Calculated properties

LDA predicts that AlTi6SiC4 (P-6m2) has a volume per atom of 11.8 Å³/atom.
LDA gives MoHg3N4 (Pmn2_1) (remark: doubtful: it includes the strain energy of another functional's geometry) a formation energy per atom of 0.31 eV per atom.
TASK gives In5Al2As5Bi2 (R3m) a theoretical band gap of 0.00 eV.
PET-OMat-S (machine-learned potential) gives Cu3PtNi2 (P3m1) a volume per atom of 12.3 Å³/atom.
MS2 predicts that Nb2TiWC4 (Pmm2) has an electronic density of states near the Fermi level (within about 0.2 eV) of 0.532 states/eV per atom.
r²SCAN gives GaNaRb2I4 (P2/m) (at a pressure of 2 GPa) a total (electronic + ionic) dielectric constant of 8.0.
HSE06 predicts that MoTa3AsP3 (Amm2) has a theoretical band gap of 0.00 eV.
SCAN gives ordered Cd0.5Zn0.5S0.75Se0.25 (Pmm2) a volume per atom of 22.9 Å³/atom.
PBEsol predicts that ordered In0.5Al0.5Sb (Pmm2) has a lowest ω_opt(Γ) (< 0 if imaginary) of 32.60 cm⁻¹, an average κL at 300 K of 9.412 W/m-K and an average lattice thermal conductivity of the isotopically pure crystal at 300 K of 9.467 W/m-K.
HSE06 predicts that Na3HCl2 (P-3m1) has a theoretical band gap of 5.13 eV.
LDA gives AlGaO3 (R-3) a formation energy per atom of -2.84 eV per atom.
MACE-MPA-0+D3(BJ) (machine-learned potential) gives InGeS3 (C2/m) a volume per atom of 23.0 Å³/atom.